Calculated properties

crystal	space group	system	functional	remark	result
the reaction Hf(N(CH3)2)3(NH3)* → Hf(HN(CH3)2)(N(CH3)2)2(NH2)* on Hf/N-terminated HfN(100)	-	-	rev-vdW-DF2	-	N-H distance in the transition state (breaking bond) 1.31 Å; N-H distance in the transition state (forming bond) 1.31 Å; magnitude of the transition state's imaginary frequency (rigid slab) 1193 cm-1; net Bader charge on the adsorbate in the transition state -0.32 e; zero-point correction to the forward barrier -0.12 eV
a-InGaZnO4 with OH (reconstructed), OH → Cl at 5.2 nm⁻²	-	recoil ejection of GaCl from the surface, kick along the outward normal to the group GaCl as a whole with ligands that it shared with its neighbours, which has 3 Ga-O and 1 Cl-In bonds to the surface and whose Ga lies 3.27 Å below the highest atom, 1.16 nm² cell at 0 K, one trajectory after a recoil of 15.49 eV	r2SCAN molecular dynamics	a learned potential made the glass	kinetic energy of the GaCl along the normal (at 97.3 fs) 3.24 eV; kinetic energy of the GaCl along the normal (at 119.8 fs) 2.42 eV; kinetic energy of the GaCl along the normal (at 145.3 fs) 1.97 eV; kinetic energy of the GaCl along the normal (at 172.3 fs) 1.82 eV; kinetic energy of the GaCl along the normal (at 199.3 fs) 1.78 eV
hafnon (HfSiO4)	-	substitutional B on the Si site complexed with Si on the Hf site, in its lowest form at each charge	DD-r2SCAN	not checked against measurements	lowest principal value of the elastic dipole (positive if it expands the crystal) (charge -1, Fermi level at the valence band top) -30.5 eV; middle principal value of the elastic dipole (positive if it expands the crystal) (charge -1, Fermi level at the valence band top) -22.6 eV; highest principal value of the elastic dipole (positive if it expands the crystal) (charge -1, Fermi level at the valence band top) -9.1 eV
amorphous In-Ga oxide (In:Ga = 1:2)	-	O atom (bonded to 1 In and 2 Ga; 2.84 Å from the defect) at an O vacancy (charge +2; the missing O was bonded to 3 Ga; nearest metals Ga at 1.9 Å, Ga at 2.2 Å, Ga at 2.6 Å, In at 2.8 Å and Ga at 3.1 Å)	r2SCAN meta-GGA	such values missed their lab check; a learned potential made the glass; includes a lasting rearrangement of the glass; the sign means little, as η is near 1	quadrupole coupling C_Q of ¹⁷O 5.13 MHz; field-gradient asymmetry η 0.94
amorphous SiOₓ with x = 1.5 (modelled as Si44O66)	-	reaction Si-O + NH3 → Si-NH2 + H-O of one molecule with one Si-O bond, at one 1.64 Å bond picked for a low transition state, with the attacked Si bonded to 3 O and 1 Si, and the leaving O to 2 Si at an angle of 141° to the bond, with the molecule beside it, before it reacts	r2SCAN+rVV10	the glass is a bond-switching model	distance from the attacked Si to the leaving O 1.71 Å; distance from the attacked Si to the molecule's N 1.96 Å; distance from the molecule's N to the transferred H 1.02 Å; distance from the leaving O to the transferred H 2.37 Å
amorphous GeSe	-	reaction Ge-Ge + NH3 → Ge-NH2 + H-Ge of one molecule with one Ge-Ge bond, at one 2.64 Å bond picked as typical, with the attacked Ge bonded to 2 Se and 1 Ge, and the leaving Ge to 2 Se and 2 Ge at angles of 109°, 111° and 131° to the bond	rev-vdW-DF2 on r2SCAN+rVV10 geometries	not checked against measurements; a learned potential made the glass; includes a lasting rearrangement of the glass	energy of the molecule beside the bond before it reacts (relative to the free gas and the empty glass) 0.48 eV
C	Fd-3m, #227	substitutional Sn atom complexed with a lattice vacancy, charge +1, spin 1/2, about C2h symmetry, nucleus: Sn with 6 C at 2.09 to 2.10 Å, part of the defect, 2.09 Å from the atom with the most spin	DD-PBE0 on HSE06 geometries	the isotropic part lacks core polarization	isotropic ¹¹⁹Sn hyperfine coupling a 976 MHz; axial ¹¹⁹Sn hyperfine coupling b (A∥ = a + 2b) -17.4 MHz
zinc blende GaAs	-	substitutional Cu on the Ga site, net spin 2 μB at charge 0 and 1 μB at charge -1	r2SCAN meta-GGA	depends on the cell's size; such energies were too low in their lab check	vertical emission energy if radiative (electron capture at charge 0) 0.72 eV; vertical photoionization energy (electron release from charge -1) 0.83 eV; vertical emission energy if radiative (hole capture at charge -1) 0.13 eV; vertical photoionization energy (hole release from charge 0) 0.24 eV
ordered In0.125Al0.875N	Cm, #8	substitutional vanadium on the Al site, an ordered alloy, on the 4b site with 4 N neighbours at a mean 1.90 Å, with the pure elements as reservoirs	HSE06 hybrid DFT	a hybrid suits this metal reservoir poorly; not checked against measurements	formation energy with Fermi level in mid gap 1.16 eV; most stable charge with Fermi level in mid gap 0.00 e; formation energy with Fermi level at valence band top (charge +2) -2.18 eV; formation energy with Fermi level at valence band top (charge +1) -1.01 eV; formation energy with Fermi level at valence band top (charge 0) 1.16 eV; formation energy with Fermi level at valence band top (charge -1) 5.44 eV
Ru2Al3	I4/mmm, #139	one P atom captured by the Al monovacancy, the lowest of the inequivalent Al sites, P next to 5 Ru and 5 Al, including the vacancy's formation, P taken from PH3 with release of H2, removed Al referred to the pure element	r2SCAN meta-GGA	not checked against measurements	solution energy (without zero-point energy) -0.08 eV; solution energy (with zero-point energy) -0.26 eV
protolytic cleavage of a ligand from RhCl3 by CH3C(O)OH yielding Rh(CH3C(O)O)Cl2 and HCl in the gas phase	-	-	r2SCAN-D4//ωB97X-D3(BJ)	the same calculation in ωB97M-V missed its lab check on transition metals' reaction enthalpies; a ground state's spin is unsure	reaction enthalpy at 298 K -59.9 kJ/mol
In2O3 with an amorphous structure	-	In atom (bonded to 5 O; 2.73 Å from the defect) at an O vacancy holding two H (charge +2; as one H on metal and a hydroxyl; the missing O was bonded to 3 In; nearest metals In at 2.2 Å, In at 2.3 Å, In at 2.4 Å, In at 3.2 Å and In at 3.2 Å)	LAK on r2SCAN geometries	such values missed their lab check, which had only other elements; a learned potential made the glass	quadrupole coupling C_Q of ¹¹⁵In -142 MHz
CH2CHCH* + O* → CH2CHC* + OH* on Pt(111)	-	-	RPBE//rev-vdW-DF2	-	activation barrier from the separately adsorbed reactants 1.40 eV
(101) surface of α-cristobalite SiO2 with 4.9 Q³ silanols per nm²	-	reaction O-SiH3* + Me2NNH2 → O-SiH2(NHNMe2)* + H2 (co-reactant's ligand exchange; following O-H* + SiH3(NiPr2) → O-SiH3* + HNiPr2; the grafted Si is bonded to one O of the surface), 1.63 nm² cell	transition-state theory on rev-vdW-DF2//r2SCAN+rVV10	r2SCAN+rVV10 missed its lab check on barriers	log10 of the rate of crossing the barrier in s⁻¹ (from the gas at 1 Torr, per free site, 100 °C) -7.4; log10 of the rate of crossing the barrier in s⁻¹ (from the gas at 1 Torr, per free site, 200 °C) -6.0; log10 of the rate of crossing the barrier in s⁻¹ (from the gas at 1 Torr, per free site, 300 °C) -5.1; log10 of the rate of crossing the barrier in s⁻¹ (from the gas at 1 Torr, per free site, 400 °C) -4.5; log10 of the rate constant of crossing the barrier in s⁻¹ (from the adsorbed state, 100 °C) -6.3; log10 of the rate constant of crossing the barrier in s⁻¹ (from the adsorbed state, 200 °C) -2.6
Ga-Zn-O in the amorphous phase (Ga:Zn at. ratio 1:5)	-	O atom (bonded to 1 Ga and 3 Zn; 3.29 Å from the defect) at an O vacancy (charge +2; the missing O was bonded to 1 Ga and 2 Zn; nearest metals Zn at 2.0 Å, Zn at 2.7 Å, Ga at 2.7 Å, Zn at 2.8 Å and Zn at 3.0 Å)	LAK on r2SCAN geometries	such values missed their lab check; a learned potential made the glass; includes a lasting rearrangement of the glass; the sign means little, as η is near 1	quadrupole coupling C_Q of ¹⁷O -2.10 MHz
gaseous Zr(SiH3)Cl3	-	name: trichloro(silyl)zirconium	binary-encounter-Bethe (BEB) theory on G0W0 levels//ωB97X-D3(BJ)	not checked against measurements	peak total electron-impact ionization cross section 19.1 Å²; electron energy at the peak of the ionization cross section 66 eV
ordered Hf0.5Zr0.5O2	Pc, #7	substitutional Al on the Zr site complexed with substitutional W on the Hf site, polar orthorhombic phase, Hf and Zr in alternate (001) planes, charge -3, spin 1, about C1 symmetry, nucleus: O with 1 Al at 1.83 Å, 1 W at 2.09 Å and 1 Zr at 2.12 Å, 2.09 Å from the atom with the most spin	HSE06 hybrid DFT	-	isotropic ¹⁷O hyperfine coupling a -4.79 MHz; axial ¹⁷O hyperfine coupling b (A∥ = a + 2b) -4.55 MHz; net spin on the atom (in its Voronoi cell) 0.102 electrons; net s spin on the atom (in its PAW sphere) 0.001 electrons; net p spin on the atom (in its PAW sphere) 0.045 electrons
ZrSiO4	I41/amd, #141	substitutional N on the O site complexed with substitutional Y on the Zr site, charge 0, spin 1, about Cs symmetry, nucleus: O with 1 Si at 1.60 Å and 2 Zr at 2.14 to 2.28 Å, 2.7 Å from the atom with the most spin, mean of 2 alike	PBEsol on HSE06 geometries	the sign means little, as η is near 1	quadrupole coupling eQVzz/h of ¹⁷O -2.02 MHz
interstitial H near the interface of pseudomorphic Ge on Si(001)	-	7.3 Å into the Ge from interface 1, bonded to 2 Ge at charge +1, bonded to 1 Ge at charge -1	HISS	one site in one model; one charge is only metastable; a charge may be bound only by the small cell; the same calculation in HSE06 missed its lab check	transition level above valence band of Ge (0/-1) -0.01 eV
reaction Ru(Me-amd)2(CO)2* → Ru(Me-amd)(CO)2* + Me-amd* on Ru(0001) precovered with 5.0 CH3 per nm²	-	1.59 nm² cell, Me-amd: N,N'-dimethylacetamidinate	harmonic transition-state theory on r2SCAN+rVV10//rev-vdW-DF2	the same calculation in rev-vdW-DF2 missed its lab check on clean surfaces' barriers; any barrier to entering the layer is left out; DFT didn't follow the whole path; may be too fast, as any rise to the separated fragments isn't counted	log10 of the reaction probability per collision from the gas (300 °C, if the layer doesn't block it) 0.0
the reaction Mo(PhEt)2* → Mo(PhEt)* + PhEt* on Mo(110) precovered with 4.6 NH per nm²	-	1.75 nm² cell, PhEt: ethylbenzene	r2SCAN+rVV10//rev-vdW-DF2	the same calculation in rev-vdW-DF2 missed its lab check on clean surfaces' barriers; the path may rise further; only an estimate, as no saddle converged	activation barrier from the adsorbed reactant 1.11 eV
wurtzite AlN	P63mc	Ga on Al's site next to Zn on Al's site, charge +1, spin 1, about Cs symmetry, nucleus: N with 3 Al at 1.91 Å and 1 Zn at 2.15 Å, with the most spin	r2SCAN on HSE06 geometries	in a test radical the isotropic part was over 25% off the all-electron value	isotropic ¹⁴N hyperfine coupling a 13.7 MHz; axial ¹⁴N hyperfine coupling b (A∥ = a + 2b) 10.9 MHz
amorphous In-Ga-Zn oxide (In:Ga:Zn = 2:1:2)	-	O atom (bonded to 1 In, 1 Ga and 2 Zn; 2.91 Å from the defect) at interstitial H (charge -1; as H on metal; nearest metals In at 1.8 Å, Zn at 1.9 Å, Ga at 2.7 Å, Zn at 2.8 Å and In at 3.6 Å)	HSE06 on r2SCAN geometries	such values missed their lab check; a learned potential made the glass; usually not the lowest form at this charge; includes a lasting rearrangement of the glass	quadrupole coupling C_Q of ¹⁷O -3.04 MHz
Si2H6 adsorbed on the Si-terminated (10-12) face of TaSi2 after preadsorption of 7.9 CH3O species per nm²	-	1.53 nm² cell	r2SCAN+rVV10//rev-vdW-DF2	the same calculation in rev-vdW-DF2 missed its lab check on clean surfaces; the surface itself rearranges; the layer rearranges into a lower form than its reference; an adsorbed state may be short-lived; it may split as it lands; the layer has a lower arrangement that the search missed; the search may have missed a lower arrangement of the layer; may include a further rebuilding of the surface	adsorption energy (negative if bound) -0.30 eV
magnesium- and titanium-codoped wurtzite GaN, with 8.33% and 8.33% of cation sites occupied, respectively	-	(0001) film at +2% biaxial strain, one quasi-random Ga40Mg4Ti4N48 cell, lowest unconstrained path found for polarization reversal in 48 formula units	DFT (PBEsol)	not checked against measurements	switching barrier 86.7 meV per formula unit
Ga-Zn-O in the amorphous phase (Ga:Zn at. ratio 5:1)	-	Ga atom (with a share of the trapped electrons; neighbours O at 1.89, 1.90, 1.95 and 2.10 Å; nearest metal Ga at 2.38 Å; 1.45 Å from the defect) at an O vacancy with one H 3.9 Å away (charge -1; as H on metal; the missing O was bonded to 2 Ga and 2 Zn; the metals nearest to the vacant site are Ga at 1.4 Å, Ga at 1.7 Å, Ga at 2.1 Å, Ga at 3.0 Å and Ga at 3.6 Å)	r2SCAN meta-GGA	a learned potential made the glass; metals trap two of the electrons	gain of s electrons in the atom's sphere (relative to the same atom without the defect) 0.09
substitutional fluorine on the sulfur sublattice of a suspended 2H-WS2 monolayer at 2% compressive biaxial strain	-	-	HSE06 hybrid DFT	such values missed their lab check	transition level above valence band (+1/0) 1.23 eV; transition level below conduction band (+1/0) 1.32 eV; transition level relative to the vacuum level (+1/0) -4.80 eV; transition level above valence band (0/-1) 2.18 eV; transition level below conduction band (0/-1) 0.37 eV; transition level relative to the vacuum level (0/-1) -3.86 eV
nitrogen on the silicon site near the SiO2/silicon(001) interface	-	8.9 Å into the Si from interface 1, at a site bonded to 4 Si	HISS	one site in one model; the same calculation in HSE06 missed its lab check	effective correlation energy U (charge 0) 0.72 eV
ordered AlSb0.5As0.5	P-4m2, #115	substitutional Bi on the Sb site, an ordered alloy	DD-RSH-CAM	a further charge may be stable	only stable charge 0.00 e
cubic ZnSe	-	substitutional Ti on the Zn site, in its lowest form at each charge	HSE06 hybrid DFT	not checked against measurements	isotropic principal value of the elastic dipole (positive if it expands the crystal) (charge 0) 3.4 eV
amorphous In-Ga oxide (In:Ga = 3:1)	-	O atom (bonded to 4 In; 1.82 Å from the defect) at interstitial H (charge -1; as a hydroxyl; nearest metals In at 2.6 Å, In at 2.6 Å, In at 2.7 Å, In at 2.7 Å and In at 3.1 Å)	r2SCAN meta-GGA	such values missed their lab check; a learned potential made the glass; metals trap two of the electrons, and in HSE06 such forms are almost never as stable as charge +1; includes a lasting rearrangement of the glass	quadrupole coupling C_Q of ¹⁷O -2.68 MHz; field-gradient asymmetry η 0.37
Li on Ta's site in amorphous Ru37Ta37N26	-	mean over sites	PBEsol on r2SCAN geometries	not checked against measurements; a learned potential made the glass; only 2 sites gave a value	substitution energy (against bulk Li and bulk Ta) 1.40 eV